First-principles data

crystal  case  functional  remark  result
Cu(111) (clean surface)  bis(ethylcyclopentadienyl)ruthenium adsorbed on a full inhibitor layer of methanethiol (bound by MeSH → CH3S* + ½ H2; 6.1 per nm²), less one molecule per cell,, surface cell area 1.48 nm²  transition-state theory on optB88-vdW//r2SCAN+rVV10  not checked against measurements; the inhibitors move aside, over an unknown barrier; with estimated vibrations  Arrhenius activation energy of molecular desorption (250 °C) 0.88 eV; log10 of the rate constant of molecular desorption in s⁻¹ (150 °C) 7.8; log10 of the rate constant of molecular desorption in s⁻¹ (250 °C) 9.8; log10 of the rate constant of molecular desorption in s⁻¹ (350 °C) 11.1
amorphous SiO2 surface bearing 4.1 OH groups per nm²  bis(ethylcyclopentadienyl)ruthenium adsorbed on a full inhibitor layer of 1,3-dimethylimidazol-2-ylidene (bound by IMe + H* → C5H9N2*; 0.7 per nm²), surface cell area 1.45 nm²  transition-state theory on r2SCAN+rVV10  not checked against measurements; one patch of a glass that a learned potential made; the slab has a lower form; with estimated vibrations  Arrhenius activation energy of molecular desorption (250 °C) 1.01 eV; log10 of the prefactor of molecular desorption in s⁻¹ (250 °C) 18.2; log10 of the rate constant of molecular desorption in s⁻¹ (150 °C) 6.2; log10 of the rate constant of molecular desorption in s⁻¹ (250 °C) 8.6; log10 of the rate constant of molecular desorption in s⁻¹ (350 °C) 10.1
clean TiN (100) facet  2,2,6,6-tetramethyl-3,5-heptanedione (enol) adsorbed, surface cell area 1.78 nm²  transition-state theory on optB88-vdW//r2SCAN+rVV10  not checked against measurements  Arrhenius activation energy of molecular desorption (250 °C) 2.13 eV; log10 of the rate constant of molecular desorption in s⁻¹ (150 °C) -5.7; log10 of the rate constant of molecular desorption in s⁻¹ (250 °C) -0.8; log10 of the rate constant of molecular desorption in s⁻¹ (350 °C) 2.5; log10 of the rate constant of molecular desorption in s⁻¹ (450 °C) 4.8
amorphous HfO2 with 6.7 OH per nm²  (dimethylamino)trimethylsilane adsorbed, 1.19 nm² cell  transition-state theory on optB88-vdW//r2SCAN+rVV10  not checked against measurements; one patch of a glass that a learned potential made  Arrhenius activation energy of molecular desorption (250 °C) 1.05 eV; log10 of the rate constant of molecular desorption in s⁻¹ (150 °C) 6.9; log10 of the rate constant of molecular desorption in s⁻¹ (250 °C) 9.3; log10 of the rate constant of molecular desorption in s⁻¹ (350 °C) 10.9; log10 of the rate constant of molecular desorption in s⁻¹ (450 °C) 12.0
clean amorphous Al2O3  bis(ethylcyclopentadienyl)ruthenium adsorbed, surface cell area 1.11 nm²  transition-state theory on HSE06-D3(BJ)//r2SCAN+rVV10  not checked against measurements; includes a rearrangement of the surface; one patch of a glass that a learned potential made  Arrhenius activation energy of molecular desorption (250 °C) 1.64 eV; log10 of the rate constant of molecular desorption in s⁻¹ (150 °C) -1.2; log10 of the rate constant of molecular desorption in s⁻¹ (250 °C) 2.6; log10 of the rate constant of molecular desorption in s⁻¹ (350 °C) 5.1; log10 of the rate constant of molecular desorption in s⁻¹ (450 °C) 6.9
amorphous TiO2 surface bearing 4.1 OH groups per nm²  Hf(NO3)4 adsorbed, surface cell area 1.46 nm²  transition-state theory on HSE06-D3(BJ)//r2SCAN+rVV10  not checked against measurements; one patch of a glass that a learned potential made  Arrhenius activation energy of molecular desorption (250 °C) 1.60 eV; log10 of the rate constant of molecular desorption in s⁻¹ (150 °C) 1.0; log10 of the rate constant of molecular desorption in s⁻¹ (250 °C) 4.6; log10 of the rate constant of molecular desorption in s⁻¹ (350 °C) 7.1; log10 of the rate constant of molecular desorption in s⁻¹ (450 °C) 8.8
bare Mo(110)  dicarbonyl(methylcyclopentadienyl)(nitrosyl)molybdenum adsorbed on a full inhibitor layer of acetic acid (bound by AcOH → C2H3O* + O* + ½ H2; 3.9 per nm²), less one molecule per cell,, 1.54 nm² cell  transition-state theory on optB88-vdW//r2SCAN+rVV10  not checked against measurements; with estimated vibrations  Arrhenius activation energy of molecular desorption (250 °C) 2.43 eV; log10 of the rate constant of molecular desorption in s⁻¹ (150 °C) -7.6; log10 of the rate constant of molecular desorption in s⁻¹ (250 °C) -2.0; log10 of the rate constant of molecular desorption in s⁻¹ (350 °C) 1.7
amorphous Si3N4 surface with 4.3 NH2 nm⁻² and 4.3 NH nm⁻²  tetrakis(dimethylamido)hafnium adsorbed on a full inhibitor layer of butyltrihydroxysilane (bound by Si(nBu)(OH)3 + NH2* → SiC4H11O3* + NH3; 3.4 per nm²), less one molecule per cell,, surface cell area 1.16 nm²  transition-state theory on r2SCAN+rVV10  not checked against measurements; one patch of a glass that a learned potential made; the reference layer relaxed to a lower form; the slab has a lower form; with estimated vibrations  Arrhenius activation energy of molecular desorption (250 °C) 1.16 eV; log10 of the prefactor of molecular desorption in s⁻¹ (250 °C) 19.1; log10 of the rate constant of molecular desorption in s⁻¹ (150 °C) 5.3; log10 of the rate constant of molecular desorption in s⁻¹ (250 °C) 8.0; log10 of the rate constant of molecular desorption in s⁻¹ (350 °C) 9.7